{"formula": "Cs2SiB4O9", "sg": "C2", "xc": "hybrid DFT (HSE06)", "calculated bandgap energy [eV]": 6.45}
{"formula": "ZnO (zinc oxide)", "sg": "No. 216", "case": "Ag-for-Zn substitution (AgZn)", "xc": "r2SCAN, against HSE06's band edges", "acceptor level position above Ev [eV]": 1.55, "deepest defect level measured from the nearest band edge [eV]": 0.85}
{"formula": "intermetallic Pd₈Pb", "sg": "No. 139", "xc": "DFT (r2SCAN)", "net magnetic moment μ [μB per atom]": 0.00}
{"formula": "ZnBa₃ON₂", "sg": "No. 123", "xc": "hybrid DFT (HSE06)", "calculated direct gap Eg^dir [eV]": 1.25}
{"formula": "As₄Se₄", "sg": "No. 14", "xc": "DD-RSH-CAM with spin-orbit coupling", "calculated bandgap energy [eV]": 1.96, "expt.": "As4Se4 (amorphous): optical gap 1.55 eV (298 K, glass; edge at 15% transmission, 0.178 cm thick (absorption about 8 cm-1), optical transmission)"}
{"formula": "intermetallic MnFe₁₄Ga", "sg": "No. 221", "xc": "DFT (r2SCAN)", "net magnetic moment μ [μB per atom]": 2.50}
{"formula": "Pb7Ti8SiO24", "sg": "Cm", "xc": "DFT (r2SCAN)", "calculated bandgap energy [eV]": 0.82}
{"formula": "LiAg₂₆F₂₇ (lithium silver fluoride)", "sg": "No. 225", "xc": "DFT (r2SCAN)", "formation energy from the elements [eV atom⁻¹]": -1.22}
{"formula": "Cu2BeGeTe4", "sg": "I-4", "xc": "derived from HSE06, and from the study of doping limits (r2SCAN+rVV10, against HSE06's band edges)", "separation of the n-type and p-type Fermi-level pinning energies [eV]": 0.63}
{"formula": "MAB phase AlMn₂B₂", "xc": "DFT (r2SCAN)", "volumetric mass density [g/cm3]": 5.47, "energy relative to the most stable decomposition products [meV/atom]": -13, "energy of cohesion [eV atom⁻¹]": 4.87, "electronic density of states at the Fermi level N(EF) [per eV per atom]": 0.35}
{"formula": "Ag₂CuTaTe₄ (silver copper tantalum telluride)", "sg": "No. 111", "xc": "DFT (r2SCAN)", "G-modulus [GPa]": 13, "elastic modulus [GPa]": 34}
{"formula": "intermetallic LiSr₂Zn", "sg": "No. 38", "xc": "DFT (r2SCAN)", "net magnetic moment μ [μB per atom]": 0.00}
{"formula": "Sr₂AsBr", "sg": "No. 166", "xc": "r2SCANh", "calculated direct gap Eg^dir [eV]": 2.30, "calculated E_gap with SO coupling [eV]": 2.20, "volumetric mass density [g/cm3]": 4.12, "energy relative to the most stable decomposition products [meV/atom]": -39}
{"formula": "intermetallic Fe₂CoAl₄", "sg": "No. 139", "xc": "DFT (r2SCAN)", "bulk modulus [GPa]": 113}
{"formula": "Zr8In4CN3", "sg": "P-3m1", "case": "(0001) surface", "xc": "DFT (r2SCAN)", "surface energy [J m⁻²]": 1.84}
{"formula": "TiAuAl", "sg": "P63/mmc", "xc": "DFT (r2SCAN)", "bulk modulus [GPa]": 137}